Simulation summary

According to r2SCAN+U, monoclinic Cu2AgNaO4 (C2/m) (temperature: 300) has a lattice thermal conductivity along the c axis at room temperature (BTE, r2SCAN+U) of 3.20 W/(m K).
According to r2SCAN+U, Co2O3 (R-3c) (temperature: 300) has a lattice thermal conductivity along the c axis at room temperature (BTE, r2SCAN+U) of 115.58 W/(m K).
At the r2SCAN+U level, LiIrMo3O8 (P63mc) (temperature: 300) shows a lattice thermal conductivity along the c axis at room temperature (BTE, r2SCAN+U) of 20.03 W/(m K).
At the r2SCAN+U level, tetragonal TiPtO4 (I4_1md) (temperature: 300) shows a lattice thermal conductivity along the c axis at room temperature (BTE, r2SCAN+U) of 21.10 W/(m K).
According to r2SCAN+U, orthorhombic Co2NiSrO6 (Cmcm) (temperature: 300) has a lattice thermal conductivity along the c axis at room temperature (BTE, r2SCAN+U) of 7.49 W/(m K).
At the r2SCAN+U level, NiPtO4 (P4122) (temperature: 300, grain: 50) shows a lattice thermal conductivity along the c axis at room temperature (BTE, r2SCAN+U) of 52.93 W/(m K) and a proportion of r2SCAN+U κ_lat remaining with grain-boundary scattering in 50 nm grains at room temperature of 23 %.
According to r2SCAN+U+rVV10, Hg2Ni3O8 (C2/m) (temperature: 300) has a lattice thermal conductivity along the c axis at room temperature (BTE, r2SCAN+U) of 9.19 W/(m K).
According to r2SCAN+U, monoclinic Mo4BiLu7O24 (P2) (temperature: 300) has a lattice thermal conductivity along the c axis at room temperature (BTE, r2SCAN+U) of 2.12 W/(m K).
At the r2SCAN+U level, monoclinic Cs7Cu7O16 (C2/m) (temperature: 300) shows a lattice thermal conductivity along the c axis at room temperature (BTE, r2SCAN+U) of 0.55 W/(m K).
According to r2SCAN+U, hexagonal WO3 (P6_3) (temperature: 300) has a lattice thermal conductivity along the c axis at room temperature (BTE, r2SCAN+U) of 8.14 W/(m K).
According to r2SCAN+U+rVV10, rhombohedral CoBO3 (R-3c) (temperature: 300) has a lattice thermal conductivity along the c axis at room temperature (BTE, r2SCAN+U) of 71.51 W/(m K).
According to r2SCAN+U, delafossite CoCuO2 (R-3m) (temperature: 300) has a lattice thermal conductivity along the c axis at room temperature (BTE, r2SCAN+U) of 112.74 W/(m K).